DFT results

At the GGA-PBEsol level, ScInSi₂O₇ (C2, No. 5) shows a mean interatomic distance between scandium and its 6 nearest neighbouring atoms of 2.116 Å and a mean interatomic distance between indium and its 6 nearest neighbouring atoms of 2.180 Å.